Computed values

Crystal	Symmetry	Case	Functional	Remark	Result	measured
C4 N4 Nb1 Ta6 W1	No. 42	ε_[010] = +2%, uniaxial	HSE06	-	N(E) within ~0.4 eV of EF 0.346 states/eV per atom	-
Ba4CaTe5	R-3m	+3% biaxial strain in the (0001) plane, other dimensions held	r2SCAN	-	strain energy per atom 15.26 meV/atom; average in-plane normal stress (+ tensile, − compressive) 1.922 GPa	-
Bi1 S3 Y4	No. 139	-	PET-OMat-S (machine-learned potential)	without LO-TO splitting	maximum zone-center phonon frequency (no LO-TO splitting) 318 cm-1	-
Cr2 Pt3	No. 139	-	WC	doubtful	largest on-site spin moment 0.510 μB	-
Re5Ga	Cmmm	-	MS-B86bl	-	calculated bandgap energy 0.0 eV	-
Cd4 Pb6 S5 Se4 Te1	No. 6	ε_[100] = -1.5%, uniaxial	r2SCAN	-	calculated min. direct gap 0.637 eV	-
Cu1 Mo1	No. 51	keeping the MoIr lattice	LDA	-	calculated bandgap energy 0.0 eV	-
InGeP	P3m1	-0.75% biaxial strain in the (0001) plane	HSE06	-	calculated min. direct gap 0.845 eV; strain energy per atom 1.661 meV/atom; average in-plane normal stress (+ tensile, − compressive) -1.221 GPa	-
PtCo2Ni9	P4/mmm	at 4 GPa	WC	-	N(E) within ~0.4 eV of EF 1.369 states/eV per atom; spin polarization near the Fermi level -66.84 %; largest on-site spin moment 1.755 μB	-
Co1 Pt1	No. 123	keeping the RuPt lattice	PBEsol	-	mean distance to the closest neighbouring atom 2.701 Å; mean Co-site bond distance (CN = 12) 2.713 Å	-
MgBeHg4Se6	P3m1	-	SevenNet-0 (machine-learned potential)	-	mean atomic volume 28 Å³/atom	-
Ag3 Pd2 Ti3	No. 166	-	SevenNet-l3i5 (machine-learned potential)	-	K0 135 GPa	-
Al1 Cu4	No. 198	(001) plane strained biaxially by +3%, remaining dimensions unchanged	PET-OMat-S (machine-learned potential)	-	strain energy per atom 18.03 meV/atom; average in-plane normal stress (+ tensile, − compressive) 7.170 GPa	-
Au3 Cu1 Ni8	No. 187	at 6 GPa	EAM (force field)	-	mean atomic volume 12 Å³/atom	-
Ag3 Sc3 Te8 V1	No. 166	at 6 GPa	r2SCAN	-	net magnetization 0.1 μB per atom	-
Al4 Br1 Cl1 I2 Se4	No. 1	-	rev-vdW-DF2	doubtful: it relaxed to a cell whose proportions differ from the given one's by over 8%	mean atomic volume 30 Å³/atom	-
Hf2 Pt3 S5 Se5	No. 156	-	r²SCAN+D3(BJ)	-	calculated min. direct gap 0.865 eV	-
As1 C1 Cl1	No. 107	-	MACE-MPA-0+D3(BJ) (machine-learned potential)	-	elastic tensor component C11 10.35 GPa; elastic tensor component C12 8.81 GPa; elastic tensor component C13 4.89 GPa; elastic tensor component C33 41.28 GPa; elastic tensor component C44 -1.33 GPa	-
Cd1 Li2 S2 Si1 Te2	No. 5	-	PET-OMat-S (machine-learned potential)	-	mean atomic volume 25 Å³/atom	-
Ir5 Zn3	No. 65	-	PBEsol	-	mean distance to the closest neighbouring atom 2.660 Å; lattice parameter a 7.399 Å; cell parameter along the b axis 7.821 Å; unit cell dimension c 3.831 Å; mean Ir-site bond distance (CN = 12) 2.697 Å	-
Heusler MnFe₂Si	-	-	LDA+SOC	-	net magnetization 0.7 μB per atom	saturation moment per atom = 0.44 μB (L2_1)
Pd3 Pt3 Ru2	No. 21	-	PBEsol	-	K0 274 GPa	-
RuO4	I-42m	-	LDA+U	-	K0 25 GPa	-
Co3 Fe3 Ga3 Hf1 Ti2	No. 44	-	HISS	-	calculated min. direct gap 1.445 eV	-
Cu4SnSb	P4mm	-	PBEsol	-	lowest zone-center optical phonon frequency (negative if imaginary) 79.14 cm-1	-
xenon	No. 194	(0001) plane strained biaxially by -3.6%, remaining dimensions unchanged	r²SCAN+D3(BJ)	-	strain energy per atom 4.729 meV/atom; average in-plane normal stress (+ tensile, − compressive) -0.396 GPa	-
In1 Nb1 Ru1 Sc1	No. 99	ε_[100] = -0.8%, uniaxial	r2SCAN	-	mean atomic volume 19 Å³/atom	-
La1 Ni1 O3	No. 127	-	LDA+U	-	calculated bandgap energy 0.0 eV	La1 Ni1 O3 (phase not stated): band gap = 0 eV (metallic, no gap)
Ag1 Au1 Cs2 S2	No. 187	-	PET-MAD-S 1.6 (machine-learned potential)	-	lowest zone-center optical phonon frequency (negative if imaginary) 20.15 cm-1	-
Ge1 O8 Si1 Ti2	No. 82	keeping the Hf₂GeSiO₈ lattice	PBEsol	-	calculated bandgap energy 2.4 eV	-
BaGe3Te4	Pm	-	MACE-MPA-0 (machine-learned potential)	-	ΔHf -0.5 eV/atom	-
Au1 Cu6 Ni2 Sn3	No. 44	at 20 GPa	r2SCAN	-	mean atomic volume 13 Å³/atom	-